Calculated properties

La3Ag2Zn2 (space group No. 71) | r2SCAN | nearest neighbours (Zn–Zn): 2.56 Å | nearest neighbours (Ag–Zn): 2.78 Å | nearest neighbours (La–Zn): 3.14 Å
CaMg2N2 (space group No. 164) | r2SCAN | nearest neighbours (Mg–N): 2.11 Å | nearest neighbours (Ca–N): 2.60 Å
HgPtCl6 (space group C2/c) | r2SCAN+rVV10 | nearest neighbours (Pt–Cl): 2.31 Å | nearest neighbours (Hg–Cl): 2.70 Å
CdMnIn2Cl6 (space group No. 148) | r2SCAN+U+rVV10 | nearest neighbours (Mn–Cl): 2.51 Å | nearest neighbours (Cd–Cl): 2.61 Å | nearest neighbours (In–Cl): 3.17 Å
ZrTa5Nb6 (space group Immm) | r2SCAN | nearest neighbours (Ta–Nb): 2.81 Å | nearest neighbours (Zr–Nb): 2.93 Å
C14H9F5N2O2 (space group P21) | r2SCAN+rVV10 | nearest neighbours (H–N): 1.01 Å | nearest neighbours (C–H): 1.08 Å | nearest neighbours (C–O): 1.24 Å | nearest neighbours (C–F): 1.33 Å | nearest neighbours (C–C): 1.38 Å
Sb3SCl7 (space group No. 8) | r2SCAN+rVV10 | nearest neighbours (Sb–Cl): 2.39 Å | nearest neighbours (Sb–S): 2.52 Å
Th6TcPb2 (space group P-62m) | r2SCAN | nearest neighbours (Th–Tc): 2.91 Å | nearest neighbours (Th–Pb): 3.35 Å
FeOF (space group No. 4) | r2SCAN+U | nearest neighbours (Fe–O): 1.86 Å | nearest neighbours (Fe–F): 2.05 Å
K3YBi2Se6 (space group No. 12) | r2SCAN+rVV10 | nearest neighbours (Y–Se): 2.89 Å | nearest neighbours (Bi–Se): 2.95 Å | nearest neighbours (K–Se): 3.26 Å
MoNiP2 (space group No. 62) | r2SCAN | nearest neighbours (Ni–P): 2.24 Å | nearest neighbours (Mo–P): 2.46 Å
Cs2PtICl3 (space group No. 38) | r2SCAN+rVV10 | nearest neighbours (Pt–Cl): 2.31 Å | nearest neighbours (Pt–I): 2.60 Å | nearest neighbours (Cs–Cl): 3.47 Å
Ti3Pd2In3 (space group No. 189) | r2SCAN | nearest neighbours (Ti–Pd): 2.72 Å | nearest neighbours (Pd–In): 2.88 Å
Y2SiI2 (space group No. 164) | r2SCAN+rVV10 | nearest neighbours (Y–Si): 2.88 Å | nearest neighbours (Y–I): 3.15 Å
Sc3CuO (space group Cmcm) | r2SCAN | nearest neighbours (Sc–O): 2.25 Å | nearest neighbours (Sc–Cu): 2.70 Å
Y3TaRu4 (space group No. 123) | r2SCAN | nearest neighbours (Ta–Ru): 2.75 Å | nearest neighbours (Y–Ru): 2.87 Å